Computed values

amorphous Si3N4 with 4.3 NH2 and 4.3 NH per 100 Å² of surface, reaction [CH3O3S]* + HfCp(NMe2)3 → NMe2* + [CH3O3S]Hf(C5H5)(NMe2)2 (HfCp(NMe2)3 = (cyclopentadienyl)tris(dimethylamido)hafnium) at a full inhibitor layer of methanesulfonic acid (bound by MeSO3H + NH2* → CH3SO3* + NH3; 3.4 per nm²), 1.16 nm² of surface per supercell
functional: rev-vdW-DF2//r2SCAN+rVV10
remark: not checked against measurements; from a constrained structure, not a true saddle; its edge-sharing tetrahedra may be unusually reactive; one patch of a glass that a learned potential made; the slab has a lower form
ΔE_TS (vs. separated reactants): 3.55 eV
activation barrier relative to the adsorbed state: 4.27 eV

Ru(0001) (clean surface), reaction Ru(acac)2(CO)2 → Ru(acac)2(CO)* + CO* (Ru(acac)2(CO)2 = bis(acetylacetonato)dicarbonylruthenium) at a full inhibitor layer of aniline (bound by aniline → C6H6N* + ½ H2; 1.9 per nm²), 1.57 nm² of surface per supercell
functional: r2SCAN+rVV10
remark: not checked against measurements
ΔE_TS (vs. separated reactants): -2.42 eV
activation barrier relative to the adsorbed state: 0.20 eV
inhibitor-induced shift in transition-state energy (inhibited minus uninhibited surface, each at its best site): 1.40 eV
reaction energy from the separated reactants to the adsorbed products: -2.65 eV

W(110) (clean surface), reaction Hf(MeCp)2Me(OMe) → C14H19HfO* + H* (by C-H scission; Hf(MeCp)2Me(OMe) = methoxo(methyl)bis(methylcyclopentadienyl)hafnium) at a full inhibitor layer of pyridine (bound by pyridine → C5H4N* + ½ H2; 4.7 per nm²), 1.48 nm² of surface per supercell
functional: optB88-vdW//r2SCAN+rVV10
remark: not checked against measurements; the inhibitors move aside, over an unknown barrier
ΔE_TS (vs. separated reactants): 1.85 eV
activation barrier relative to the adsorbed state: 2.73 eV
inhibitor-induced shift in transition-state energy (inhibited minus uninhibited surface, each at its best site): 4.08 eV

organosilicate glass (SiCOH) with CH2 as a quarter of its bridges (modelled as Si32C16O48H32), reaction Si-C + HCl → Si-Cl + H-C of one molecule with one Si-C bond, at one 1.9 Å bond picked for a low product, with the attacked Si bonded to 1 O and 3 C, and the leaving C to 2 H and 2 Si at angles of 108°, 109° and 117° to the bond
functional: rev-vdW-DF2 on r2SCAN+rVV10 geometries
remark: barely checked against measurements; the glass is a bond-switching model; probably about 0.2 eV too low, to judge by coupled cluster on molecules
reaction barrier measured from the free molecule and the empty glass: 2.12 eV
activation barrier ΔE‡ referenced to the molecule's most stable precursor state at the bond: 2.25 eV